At the DFT (r2SCAN) level, Ta5Ga2Ge (No. 140) shows a shortest Ga–Ga distance of 2.49 Å, a distance between the nearest tantalum and gallium atoms of 2.60 Å and a distance between the nearest tantalum and germanium atoms of 2.74 Å.
At the DFT (r2SCAN) level, La4InSi3 (No. 25) shows a DOS at E_F of 0.54 per eV per atom.
According to DFT (r2SCAN), LaNiGa2 (No. 65) has a CIELAB lightness L* of 74, a CIELAB a* (+ red, − green) of 2, a b* of 1 and a chroma in the CIE L*a*b* colour space of 2.
According to hybrid DFT (HSE06), Li2Ca3BiO6 (No. 12) has a computed E_g^dir of 2.30 eV.
At the r2SCAN+U shifted to the HSE06 gap level, Y2NiCoO6 (No. 148) shows an ordinary-ray index of refraction at a wavelength of 589 nm of 3.90 and a refractive index n in the crystallographic c direction at λ = 589 nm of 3.85.
According to r2SCAN+rVV10, RbNa2Ag3Sb2 (No. 166) has a distance between the nearest silver and antimony atoms of 2.72 Å, a distance between the nearest sodium and antimony atoms of 3.36 Å and a distance between the nearest rubidium and antimony atoms of 3.71 Å.
According to DFT (r2SCAN), Mg6Ni2In (No. 71) has a worst-axis resistivity scaling figure of merit ρ_0 × λ of 19.2 ×10⁻¹⁶ Ω m².
According to DFT (r2SCAN), Ca2MgIn5 (No. 139) has an average Bader volume of Ca of 14.6 Å^3, an average Bader volume of Mg of 11.2 Å^3 and an average Bader volume of In of 32.4 Å^3.
At the DFT (r2SCAN) level, Ti6ZnC4 (No. 63) shows an average Bader volume of Ti of 9.4 Å^3, an average Bader volume of Zn of 21.3 Å^3 and an average Bader volume of C of 13.3 Å^3.
At the r2SCAN+rVV10 shifted to the HSE06 gap level, Cs3La2TbTe6 (No. 12) (remark: 4f levels left out) shows a computed absorption onset relative to the band gap of 0.59 eV, a photon energy hν at the 10 per micron onset of direct absorption of 2.80 eV, a 589 nm absorption coefficient due to k-conserving transitions of 0.00 per μm and a η_max of an ideal 0.5 μm thick solar cell (direct transitions only) of 6.9 %.
According to DFT (r2SCAN), Sc2SeO6 (No. 150) has an effective mass of conduction electrons within the a–b plane of 0.90 mₑ and an effective mass of electrons along the crystallographic c axis of 1.4 mₑ.
According to DFT (r2SCAN), Ag12Au3Ga (P4/mmm) has an occupation n_4p per Ga atom of 2.6 and a gallium 4p band centre (filled states only, Fermi level at zero) of -3.40 eV.
At the DFT (r2SCAN) level, cesium orthoborate (Cs3BO3) (No. 55) shows an atomic volume of 22.8 A^3/atom.
At the DFT (r2SCAN) level, Ta2Rh3Pt4 (No. 12) shows a DOS(E_F) (with SOC) of 0.98 per eV per atom and a cohesive energy including spin-orbit coupling of 6.31 eV atom⁻¹.
According to DFT (r2SCAN), thortveitite-type zinc pyrovanadate has a hole effective mass at 15° from the normal to the ab plane of 1.3 mₑ, a hole effective mass along the b axis of 3.1 mₑ and an effective mass of holes at 15° to the a-axis of 3.2 mₑ.
At the DFT (r2SCAN) level, MgNi4Bi (No. 216) shows a formation energy from the elements of 0.04 eV atom⁻¹.
According to DFT (r2SCAN), CrMn2InN (No. 123) has an average Bader volume of Cr of 11.9 Å^3, an average Bader volume of Mn of 11.9 Å^3, an average Bader volume of In of 21.4 Å^3 and an average Bader volume of N of 10.3 Å^3.
According to r2SCAN+rVV10, K3NpTi2Te6 (No. 12) has a b-axis electron effective mass of 0.41 mₑ, an electron effective mass in a direction tilted 5 degrees from the a axis of 0.60 mₑ and a m_e* (5° from c*) of 2.7 mₑ.
At the r2SCAN+U level, CsMn2O4 (No. 59) shows a formation energy from the elements of -1.99 eV atom⁻¹.
At the r2SCAN+rVV10 level, AcH2Br (No. 164) shows an occupation n_6d per Ac atom of 1.8, an occupation n_5f per Ac atom of 0.4, a centre of gravity of the occupied Ac 5f states with respect to the top of the valence band of -1.58 eV, an occupation n_1s per H atom of 1.1, a centre of gravity of the occupied H 1s states with respect to the top of the valence band of -1.74 eV and an occupation n_4p per Br atom of 5.3.
According to DFT (r2SCAN), Sr3Rh7Ga2 (No. 166) has an EFG V_zz (Ga) of -10.9 ×10²¹ V/m², an electric field gradient asymmetry η at the gallium nucleus of 0.00, a modulus of the gallium nuclear quadrupole coupling e²Qq/h of 45.2 MHz and a Ga NQR frequency ν_NQR (highest line) of 22.6 MHz.
At the DFT (r2SCAN) level, inverse Heusler Fe2RhSi shows a saturation magnetic polarisation J_s of 1.24 T and a spin polarisation at the Fermi level of 32 %.
According to DFT (r2SCAN), Ag2GeS3 (Cc) has an EFG V_zz (Ge) of -9.25 ×10²¹ V/m², an electric field gradient asymmetry η at the germanium nucleus of 0.64, a modulus of the germanium nuclear quadrupole coupling e²Qq/h of 43.8 MHz and a Ge NQR frequency ν_NQR (highest line) of 7.06 MHz.
At the DFT (r2SCAN) level, strontium magnesium fluoride (SrMgF4) (No. 36) shows a m_e* of 0.58 mₑ.